We ran mBEEF on Ta2WVS8 in #156 (remark: doubtful) and found that its density of states N(E) averaged over approximately EF ± 0.4 eV is 0.365 states/eV per atom and its spin polarisation near the Fermi level is 3.62 %.